HSE06 on r2SCAN geometries gives an O atom (bonded to 2 Ga and 1 Zn; 2.77 Å from the defect) (the lower in coupling of 2 such) at an O vacancy holding one H (charge -1; as H on metal; the missing O was bonded to 1 In, 1 Ga and 1 Zn; nearest metals Ga at 1.7 Å, In at 2.1 Å, Zn at 2.5 Å, Ga at 2.9 Å and Ga at 3.1 Å) in amorphous In-Ga-Zn oxide (In:Ga:Zn = 1:2:1) (remark: such values missed their lab check; a learned potential made the glass; it may ionize in a larger cell; metals trap two of the electrons, and in HSE06 such forms are almost never as stable as charge +1) a ¹⁷O NMR quadrupolar coupling parameter C_Q of -3.32 MHz.
transition-state theory on r2SCAN+rVV10 predicts that one N2 molecule in borophosphosilicate glass (BPSG) with 3 B and 2 P atoms per 14 Si atoms (Si28B6P4O75 cell) (at one cell's bottleneck, in a ring of 5 Si, 1 B, 1 P and 7 O atoms, centred 2.26 Å from the nearest atom of the undisturbed glass, closest contact N to B 2.54 Å) (remark: not checked against measurements; the glass is a bond-switching model; uncertain by an order of magnitude or more; a real film may be far more permeable) has a log₁₀ gas permeability in mol·m/(m²·s·Pa), that cell, dilute limit, 25 °C of -27.6, a log₁₀ gas permeability in mol·m/(m²·s·Pa), that cell, dilute limit, 200 °C of -23.0, a log₁₀ gas permeability in mol·m/(m²·s·Pa), that cell, dilute limit, 400 °C of -20.6 and a log₁₀ gas permeability in mol·m/(m²·s·Pa), that cell, dilute limit, 900 °C of -18.0.
transition-state theory on optB88-vdW//r2SCAN+rVV10 gives the reaction HfCp(NMe2)3 → C11H22HfN3* + H* (by C-H scission; HfCp(NMe2)3 = (cyclopentadienyl)tris(dimethylamido)hafnium) at a full inhibitor layer of butanoic acid (bound by nPrCOOH → C4H7O* + O* + ½ H2; 4.0 per nm²) on clean W(110) (in-plane cell area 1.48 nm², pressure of the gas 10 Pa) (remark: not checked against measurements; with estimated vibrations) an activation energy of the reaction from the adsorbed state, from the local Arrhenius slope at 250 °C of 0.88 eV, a log10(k/s⁻¹) from the adsorbed state at 250 °C of -0.3 and a log10 of the reactive uptake coefficient at 250 °C of -7.7.
LAK on r2SCAN geometries predicts that a Ga atom (bonded to 4 O; to 5 O without the defect; 3.45 Å from the defect) at an O vacancy holding one H (charge +1; as H on metal; the missing O was bonded to 2 Ga and 2 Zn; nearest metals Ga at 1.9 Å, Zn at 2.0 Å, Zn at 2.3 Å, Ga at 2.4 Å and Ga at 3.2 Å) in amorphous Ga-Zn-O with Ga:Zn = 5:1 (remark: such values missed their lab check; a learned potential made the glass) has a ⁷¹Ga quadrupolar coupling constant C_Q of 17.4 MHz.
DFT (r2SCAN) predicts that a Mo dopant on a Hf site in m-HfO2 (total magnetic moment 2 μB for q = 0 and 3 μB for q = -1) (remark: the host also self-traps holes; from an extrapolated curve; such barriers missed their lab check, and real ones can be far lower) has a classical hole capture barrier at charge -1 from the configuration coordinate diagram of 1.20 eV.
DFT (r2SCAN) gives an O atom (bonded to 2 In and 2 Zn; 3.70 Å from the defect) at an O vacancy holding one H (charge +1; as H on metal; the missing O was bonded to 2 In and 2 Zn; nearest metals In at 2.0 Å, Zn at 2.2 Å, In at 2.2 Å, Zn at 2.3 Å and Ga at 3.4 Å) in amorphous InGaZnO4 of low density (5.24 g/cm³) (remark: not checked against measurements; a learned potential made the glass; without the cell's charged background, about 0.2 eV higher per unit of positive charge; with the core hole its sign may differ) an initial-state oxygen 1s core-electron binding energy minus its mean value in the film without defects of -0.10 eV and an initial-state chemical shift of the O 1s XPS binding energy from the same atom's defect-free value of 0.20 eV.
HSE06 on r2SCAN+rVV10 geometries gives an isolated slab with 4 metal-atom layers built from bulk ferroelectric Pca21 ZrO2 in the (101) orientation (polarization along c, 1 F⁻ adsorbed on the positive surface and 1 O replaced by F on the negative surface per 37 Å² cell) (remark: not checked against measurements; the k-mesh can miss a band edge) an electron affinity of the P+ face measured from the bulk E_C of 2.41 eV and a bulk-based EA of the negatively polarized surface of 3.11 eV.
rev-vdW-DF2 gives the elementary step Ru(CH2CHCHCH2)* + * → Ru* + CH2CHCHCH2* on Ru(10-11) (remark: this method puts whole depositions too far uphill) a ΔE_rxn (species adsorbed separately) of -0.16 eV.
transition-state theory on PBEsol predicts that Cu adatom (single) on Cu(111), top layer Cu_3Ru in composition (remark: not checked against measurements; the added element's arrangement is assumed) has a surface-diffusion hop rate per path, lowest-barrier direction, 25 °C of 1.1e+10 s⁻¹, a surface-diffusion hop rate per path, lowest-barrier direction, 100 °C of 3.3e+10 s⁻¹ and a surface-diffusion hop rate per path, lowest-barrier direction, 250 °C of 1.1e+11 s⁻¹.
RPBE//rev-vdW-DF2 predicts that the reaction Al(CH3)2* + RhCl(CO)2* → Al(CH3)2Cl* + Rh(CO)2* on the Al/Rh-terminated RhAl(110) surface has an activation energy relative to the separately adsorbed reactants of 0.13 eV.
PBEsol on r2SCAN geometries gives one impact of a neutral 50 eV Ar atom on amorphous SiO2 with free OH at a surface density of 1.4 groups/nm² (incident at 30° from the normal, on a line that passes 1.84 Å from O 1.0 Å below the top and 1.53 Å from O 2.8 Å below the top, slab at 0 K, at the moment of the greatest force on the projectile) (remark: not checked against measurements; one trajectory, not a mean; a learned potential made the glass) a potential energy referenced to the undisturbed surface and a distant projectile of 18.14 eV.
ωB97X-D3(BJ) gives the gas-phase reaction WCl5 + cyclo[OSiH2OSiH2] → W(OSiH2OSiH2Cl)Cl4 (second reactant: a molecular model of a siloxane ring of two Si; surface modeled: silica) a W Hirshfeld charge (product) of 0.61 e and a q_Hirshfeld(Si) at the reaction site in the product of 0.41 e.
HSE06-D3(BJ)//r2SCAN+rVV10 with a ωB97M-V cluster correction gives the etch step (*N)2(*NH)SiF + HF(g) + NH3(g) → (*N)2SiF2···*NH2 + NH3(g) (HF adding across the Si-N back bond (to *NH), with NH3 as the proton's relay) on β-Si3N4(0001) with 6.0 F and 6.0 NH per nm² (1.50 nm² cell) (remark: not checked against measurements) an energy change on co-adsorbing the two unreacted molecules (negative means bound) of -1.07 eV, a ΔE_rxn with reactants and products at infinite separation of 0.28 eV, an E(adsorbed products) − E(separated reactants) of -0.19 eV and an energy required to desorb the volatile reaction product of 0.47 eV.
optB88-vdW//rev-vdW-DF2 predicts that CCN(a) → C2(a) + N(a) on Al3Sc(111)-Al/Sc (remark: the same calculation in rev-vdW-DF2 missed its lab check; the surface itself rearranges) has a forward activation barrier from the adsorbed reactant of 0.80 eV.
DFT (PBEsol) gives Ga7Cs in R-3m (r²SCAN geometry) an areal ballistic conductance for transport normal to the (0001) plane of 0.0693 ×10¹⁵ S/m², an areal ballistic conductance for transport normal to the (10-10) plane of 0.203 ×10¹⁵ S/m², an areal ballistic conductance for transport normal to the (11-20) plane of 0.204 ×10¹⁵ S/m² and an areal ballistic conductance for transport normal to the (10-11) plane of 0.200 ×10¹⁵ S/m².
hybrid DFT (HSE06) predicts that polar Pca2₁ ZrO2 containing Sb on 18.8% of cation sites together with compensating O-site vacancies on 4.69% of O sites (σ = 0, Zr26Sb6O61 SQS (one configuration), monodomain, direction 1 = longest axis, direction 3 = +P defined from the fluorite structure) (remark: not checked against measurements) has an elastic stiffness C11 of 221 GPa, an elastic stiffness C22 of 260 GPa, an elastic stiffness C33 of 282 GPa, an elastic stiffness C23 of 80 GPa, an elastic stiffness C13 of 49 GPa and an elastic stiffness C12 of 71 GPa.